Q: What does RPBE//rev-vdW-DF2 give for AlH2(Me-amd)* on Ir(111) (Me-amd: N,N'-dimethylacetamidinate) (remark: the same calculation in rev-vdW-DF2 missed its lab check; a bond is so stretched that an adsorbate may be little more than its pieces)?
A: The binding energy to the surface (negative if bound) is -3.14 eV and the E_f (vs. Al(s), CH4(g), NH3(g), H2(g)) is 1.85 eV.

Task: estimate the transition-state theory on optB88-vdW//r2SCAN+rVV10 result for the reaction Ru(tmm)(CO)3 → Ru(tmm)(CO)2* + CO* (Ru(tmm)(CO)3 = tricarbonyl(trimethylenemethane)ruthenium) at a full inhibitor layer of hexafluoroacetylacetone (enol) (bound by Hhfac → C5HO2F6* + ½ H2; 2.8 per nm²) on bare (100) face of TiN (1.78 nm² cell, gas at 10 Pa) (remark: not checked against measurements; from a constrained structure, not a true saddle; its electronic state is in doubt; with estimated vibrations).
Answer: activation energy of the reaction from the adsorbed state, from the local Arrhenius slope at 250 °C 3.81 eV, lg(k/s⁻¹) for the reaction starting from the adsorbed state, 250 °C -25.4 and log10 of the reaction probability at 250 °C -38.7

Q: What does r2SCAN meta-GGA give for Sc on Zn's site in ZnInGaO4 in R3m (ordered model, charge +1)?
A: The on-site spring constant k_min of scandium in the most compliant direction is 19.4 eV/Å², the intermediate principal on-site spring constant k_mid of scandium is 20.1 eV/Å² and the maximum principal value of the onsite force-constant tensor Φii of the scandium atom is 20.1 eV/Å².

Task: estimate the r2SCAN+rVV10 result for an m-HfO2 (011) slab in vacuum (P21/c, 8 cation layers) (with 1 × (O replaced by NH) on each face per 37 Å² cell) (remark: the same calculation in HSE06 missed its lab check; sensitive to the arrangement of H; the k-mesh can miss a band edge).
Answer: bulk-referenced ionization potential (average of the two surfaces) 6.41 eV

Task: estimate the HSE06-D3//r2SCAN+rVV10 result for Sn(NMe2)4 adsorbed on hydroxylated hexagonal La2O3(0001), with 10.0 OH per nm² (coverage 0.83 per nm², intact) (remark: not checked against measurements; one of several forms of this termination; the surface is metastable, as it has a lower form; a bond of the surface opens).
Answer: ΔE_ads (negative means binding) -1.79 eV

Q: What does ωB97M-V//r2SCAN+rVV10 give for the reaction Ni* + 2 Cl* + 2 THF(g) → Ni vacancy + NiCl2(THF)2(g) at a top Ni atom (originally bonded to 5 Cl) on NiCl2(10-14) (1.44 nm² cell) (remark: not checked against measurements)?
A: The overall reaction energy, normalised to the number of atoms removed is 1.40 eV.

Q: What does ωB97M-V//ωB97X-D3(BJ) give for the reaction Co(CO)(NO)(OH2)(g) + e⁻ → Co(CO)(OH2)⁺(g) + NO(g) + 2e⁻ (remark: not checked against measurements; unsure, as CCSD(T) disagrees; spin-contaminated)?
A: The 0 K thermochemical threshold energy is 7.45 eV.

Q: What does harmonic transition-state theory on r2SCAN+rVV10//rev-vdW-DF2 give for SiH3SiH2SiH2* → SiH3SiH2* + SiH2* on Si-terminated Mo3Si(110) (remark: the same calculation in rev-vdW-DF2 missed its lab check on barriers; an adsorbate has partly split; further bonds break past the saddle)?
A: The lg(k_fwd/s⁻¹) at 200 °C is 10.1, the lg(k_fwd/s⁻¹) at 300 °C is 10.4, the lg(k_fwd/s⁻¹) at 400 °C is 10.6 and the log10 of the backward rate constant in site⁻¹ s⁻¹ at 300 °C and unit coverages is 2.3.

Task: estimate the HSE06 + Boltzmann transport with a constant mean free path result for CaPt2 in P63/mmc (r2SCAN structure) (remark: the same calculation in r2SCAN missed its lab check).
Answer: single-band carrier concentration at 295 K from the absolute value of the mean RH 1.13 ×10²² cm⁻³ and ratio of Hall mobility to mean free path (in nm) at 295 K 2.30 cm²/(V s)

Task: estimate the optB86b-vdW on r2SCAN geometries result for the Al_Si defect in MoSi2 in I4/mmm, tetragonal (rich limits set by the pure elements or spontaneous vacancies, ignoring other compounds) (remark: not checked against measurements; may not be converged with the cell's size).
Answer: heat of solution of bulk aluminum at the Mo-rich limit -0.66 eV and heat of solution of bulk aluminum at the Si-rich limit 0.03 eV

Q: What does binary-encounter-Bethe (BEB) theory on Hartree-Fock orbitals with an ωB97M-V threshold give for gaseous HfMeF (name: fluoro(methyl)hafnium) (remark: not checked against measurements; Hartree-Fock's electronic state may differ from DFT's; the spin-orbit correction may lower a closed shell slightly too much)?
A: The Maxwellian electron-impact ionization rate coefficient at Te = 2 eV is 1.2e-15 m³/s, the Maxwellian electron-impact ionization rate coefficient at Te = 3 eV is 5.4e-15 m³/s, the Maxwellian electron-impact ionization rate coefficient at Te = 5 eV is 2.2e-14 m³/s and the Maxwellian electron-impact ionization rate coefficient at Te = 10 eV is 8.2e-14 m³/s.

Task: estimate the rev-vdW-DF2//r2SCAN+rVV10 result for the reaction Ru(EtCp)2 → C14H17Ru* + H* (by C-H scission; Ru(EtCp)2 = bis(ethylcyclopentadienyl)ruthenium) at a full inhibitor layer of ethanol (bound by EtOH → C2H5O* + ½ H2; 5.7 per nm²), less one molecule per cell, on Ru(0001) (clean surface) (1.57 nm² cell) (remark: not checked against measurements; an unconfirmed saddle; the inhibitors move aside, over an unknown barrier).
Answer: TS energy relative to separated reactants 0.60 eV, transition-state energy relative to the adsorbed state 1.20 eV and change in transition-state energy on inhibition, inhibited minus uninhibited, most favourable site on each surface 2.43 eV

Q: What does r2SCAN-D4//ωB97X-D3(BJ) give for the gas-phase dissociation SiMe2(vinyl) → SiMe(vinyl) + CH3 (remark: not checked against measurements)?
A: The energy required to break the bond at T = 0 K is 2.77 eV.

Task: estimate the r2SCAN with HSE06 band edges result for the C_i defect in Ge (in the growth that favours it most, with chemical potentials relative to the elements of 0 eV for C) (remark: an unsure finite-size correction; a lower state may be missing; not checked against measurements).
Answer: formation energy in the +1 charge state with the Fermi level at the valence band maximum 4.44 eV, formation energy in the 0 charge state with the Fermi level at the valence band maximum 4.79 eV, formation energy in the -1 charge state with the Fermi level at the valence band maximum 5.23 eV, formation energy in the -2 charge state with the Fermi level at the valence band maximum 6.46 eV and defect formation enthalpy with the Fermi energy at midgap 4.79 eV

Q: What does harmonic transition-state theory on rev-vdW-DF2 give for the reaction Al(CH3CH(CH3)O)(N(CH3)2)* → Al(CH3CH(CH3)O)* + N(CH3)2* on Al-terminated Al3Ti(110) (remark: this method missed its lab check on barriers)?
A: The lg(k_fwd/s⁻¹) at 200 °C is 2.4, the lg(k_fwd/s⁻¹) at 300 °C is 4.5, the lg(k_fwd/s⁻¹) at 400 °C is 5.9 and the log10 of the backward rate constant in site⁻¹ s⁻¹ at 300 °C and unit coverages is 8.6.

Q: What does r2SCAN meta-GGA give for niobium at the coincidence-lattice interface of copper (111) with the (0001) face of β-phase Si3N4 (one solute atom per 0.50 nm², matched at 9:1 surface cells, rotated by 0°, Si3N4 strained by -0.3% and -0.3%) (remark: not checked against measurements; an idealized interface, with no sites tried inside the Si3N4; the conductor would break within itself first; the fracture surfaces are metastable; includes a transfer of charge that parted faces wouldn't have)?
A: The free-surface segregation energy of a solute from a substitutional site in bulk Cu to the Si3N4 fracture surface (negative if bound) is -1.60 eV.

Task: estimate the r2SCAN-D4//ωB97X-D3(BJ) result for the gas-phase dissociative electron attachment e⁻ + RuBr(CO)3 → Ru(CO)3 + Br⁻ (remark: not checked against measurements).
Answer: 0 K thermochemical threshold energy -0.30 eV

Task: estimate the r2SCAN-D4//PBE0-D3(BJ) result for the gas-phase reaction PI → P + I.
Answer: ΔH_diss(298 K) of the bond 226.3 kJ mol⁻¹

Task: estimate the DD-RSH-CAM result for the W_Y defect in rhombohedral FOY in R-3m, rhombohedral.
Answer: highest stable charge state 3 e

Q: What does B2GP-PLYP-D3(BJ)//ωB97X-D3(BJ) give for the gas-phase dissociative ionization e⁻ + GaH(NMe3) → Ga(NMe3) + H⁺ + 2 e⁻ (remark: not checked against measurements)?
A: The 0 K thermochemical threshold energy is 16.38 eV.

Q: What does r2SCAN meta-GGA give for oxygen vacancy defect in an amorphous HfO2 capacitor with top and bottom Ru(0001) electrodes (3.3 Å from the electrode's outer plane at interface 2, in the amorphous HfO2, at a site bonded to 3 Hf, 10.5×10¹³ per cm²) (remark: one site in one model)?
A: The Bader charge transfer from defect to electrode, in electrons gained by the electrode is 0.92 and the shortest Hf-Hf distance across the vacancy is 3.60 Å.

Task: estimate the r2SCAN meta-GGA result for Al in Fm-3m, cubic (in tension along [211], other stresses relaxed).
Answer: true tensile stress at 1% strain 1.11 GPa, true tensile stress at 2.5% strain 2.62 GPa, true tensile stress at 5% strain 4.83 GPa, true tensile stress at 7.5% strain 6.60 GPa, true tensile stress at 10% strain 7.86 GPa and true tensile stress at 12.5% strain 8.78 GPa

Q: What does r2SCAN + SOC give for YMoC2 in Pnma (r2SCAN structure, axes b < a < c)?
A: The product of bulk resistivity and electron mean free path for current along a, with constant mean free path is 28.4 ×10⁻¹⁶ Ω m², the ρ₀λ product along b (constant mean free path approximation) is 16.7 ×10⁻¹⁶ Ω m², the ρ₀λ product along c (constant mean free path approximation) is 21.1 ×10⁻¹⁶ Ω m² and the resistivity scaling figure of merit ρλ (constant-λ approximation, from orientation-averaged σ) is 21.1 ×10⁻¹⁶ Ω m².

Task: estimate the RPBE ΔSCF on r2SCAN+rVV10 geometries result for a Si atom (in ClH2Si; bonded to 2 H and Cl, and to 3 Cu of the surface) of the adsorbed product of the step SiH2Cl2 → SiH2Cl* + Cl* on bare Cu(111) slab (coverage 1.14 per nm²) (remark: not checked against measurements; the product may have lower forms).
Answer: Si 2p3/2 XPS chemical shift vs. Si bonded to 2 H and 2 Cl in SiH2Cl2 vapor with the adsorbate-free surface's work function added -3.81 eV

Task: estimate the rev-vdW-DF2//r2SCAN+rVV10 result for the reaction Al(HCOO)2* + F* + HCOOH(g) → Al(HCOO)3* + HF(g) at a top Al atom (originally bonded to 3 O and 3 F) on fluorine-passivated α-Al2O3(0001) with 15.3 fluorine atoms per nm² (1.37 nm² cell) (remark: not checked against measurements).
Answer: ΔE of ligand uptake 0.15 eV

Q: What does ωB97X-D3(BJ) give for gaseous Ta(NtBu)(NEt2)3⁺ (doublet, cation of: (tert-butylimido)tris(diethylamido)tantalum (TBTDET))?
A: The lowest Hirshfeld spin population on one diethylamido ligand is 0.00 and the highest Hirshfeld spin population on one diethylamido ligand is 0.86.

Q: What does ωB97M-V//PBE0-D3(BJ) give for gaseous Ge(acnac)2 (acnac: 4-methylamino-3-penten-2-onato)?
A: The spin multiplicity of the ground state is 1.

Q: What does ωB97M-V//ωB97X-D3(BJ) give for Br⁺ fragment ion production via e⁻ + IrCl2Br → IrCl2 + Br⁺ + 2e⁻ in the gas phase (remark: not checked against measurements)?
A: The 0 K thermochemical threshold energy is 13.52 eV.

Task: estimate the r2SCAN with HSE06 band edges result for B on Ga's site in wurtzite GaN in P63mc (in the growth that favours it most, with chemical potentials relative to the elements of -1.45 eV for B and 0 eV for Ga) (remark: not checked against measurements).
Answer: formation energy in the +2 charge state with the Fermi level at the valence band maximum 3.02 eV, formation energy in the 0 charge state with the Fermi level at the valence band maximum 2.04 eV and defect formation enthalpy with the Fermi energy at midgap 2.04 eV

Q: What does rev-vdW-DF2 give for the reaction Al(C2H5)3* → Al(C2H5)2* + C2H5* on Al-terminated RuAl(100) precovered with 1.9 tmm per nm² (1.07 nm² cell, tmm: trimethylenemethane) (remark: this method missed its lab check on clean surfaces' barriers; the barrier may be too high, as the path starts above the reactants' lowest state)?
A: The activation barrier relative to the adsorbed reactant is 1.14 eV, the ETS − E(gas-phase reactant) is -0.50 eV and the coverage-induced shift of the transition-state energy from its clean-surface value, both relative to the gas phase is 0.40 eV.

Q: What does r2SCAN+rVV10 give for CF3 adsorbed on bare Si(100), with buckled dimers (p(2×2)) (coverage 0.85 per nm², reacted: split into CF2 (on Si) and F (on Si), 1 C-F bond opened) (remark: this method missed its lab check; other products may be lower)?
A: The energy change on reactive adsorption of the gas-phase molecule (negative if exothermic) is -4.14 eV.

Q: What does RPBE//rev-vdW-DF2 give for W(OH)* → WO* + H* on W(110)?
A: The activation barrier relative to the adsorbed reactant is 1.18 eV.